Calculated properties

compound & symmetry & system & theory & remark & result & measured \\
\hline
AsSeBr & P63mc & - & GW (G₀W₀@LDA) & - & theoretical Eg^dir 1.692 eV & - \\
CoCu3C6N6 & P-31m & - & DFT-r2SCAN & doubtful: two programs disagree under PBEsol & hole effective mass mh* harmonically averaged over directions 1.853 m_0 & - \\
tetragonal Sn2O & P4_2/mnm, No. 136 & - & DFT-HSE06 & - & mean atomic volume 21 Å³/atom & - \\
hexagonal NaZnP & P-6m2, No. 187 & - & BEEF-vdW & doubtful & electron effective mass m* 0.11 m_0 & - \\
monoclinic InBiS2 & C2/m, No. 12 & at 6 GPa & r²SCAN-L & - & theoretical VBM–CBM gap 0.0 eV & - \\
monoclinic C16H6S6 & C2/c, No. 15 & at 3 GPa & r²SCAN+D3(BJ) & without LO-TO splitting & highest Γ-point phonon frequency 3271 cm-1 & - \\
orthorhombic CeCuHf2N4 & Cmcm, No. 63 & +0.8% isotropic strain within the (001) plane & MACE-MPA-0 (machine-learned potential) & - & strain energy per atom 1.874 meV atom⁻¹; mean in-plane stress σ∥ (positive = tensile) 3.028 GPa & - \\
2H-YCuO2 & P63/mmc & -3% biaxial strain in the (0001) plane & r²SCANh & - & theoretical VBM–CBM gap 3.7 eV & unstrained YCuO2 (phase not stated): optical gap 3.5 eV \\
cubic Rb2LiPF6 & Fm-3m, No. 225 & - & DFT-PBEsol & - & frequency of the lowest Γ-point optical mode (negative values denote imaginary frequencies) -232.2 cm-1; average electronic part of the relative permittivity 2.620; static refractive index n(0) averaged over directions 1.619; birefringence Δn (ne − no) 0.000 & - \\
tetragonal ScSbTe & P4/nmm, No. 129 & - & DFT-PBEsol & - & second-order elastic constant C44 26.69 GPa; Poisson's ratio (Hill) 0.285; longitudinal wave velocity of the polycrystalline aggregate 4.251 km s⁻¹; transverse sound velocity vt of the polycrystalline aggregate 2.332 km s⁻¹; Debye temperature from elastic constants 266.4 K & - \\
rhombohedral Ag6SeO6 & R-3, No. 148 & using the Ag6TeO6 cell parameters & DFT-HSE06 & - & theoretical VBM–CBM gap 0.8 eV & - \\
cubic IrRhZnAl & P-43m, No. 215 & - & DFT-HSE06 & doubtful: it includes the strain energy of another functional's geometry & energy relative to the ordered F-43m structure -6.906 meV atom⁻¹ & - \\
tetragonal LaIrAs & I4_1md, No. 109 & -4.5% uniaxial strain parallel to [100] & DFT-HSE06 & - & theoretical VBM–CBM gap 0.0 eV & unstrained LaIrAs (I41md): band gap 0 eV (a metal, no gap) \\
tetragonal Hg3Zn2S5 & I-4m2, No. 119 & - & DFT-r2SCAN & - & hole effective mass mh* harmonically averaged over directions 0.201 m_0 & - \\
tetragonal Ti4WCu3 & P4/mmm, No. 123 & -4.5% isotropic strain within the (100) plane & DFT-PBEsol & - & mean atomic volume 14 Å³/atom & - \\
tetragonal CsRb2MnO4 & I-4, No. 82 & - & DFT-r2SCAN & - & largest on-site spin moment 1.701 μ_B & - \\